First-principles data

Al1 B3 Ga4 N8 (#25), Cd atom occupying a Ga lattice site (site 2 of 3), 1 out of 8 | PET-OMat-S (machine-learned potential) | substitution energy E_sub 4.17 eV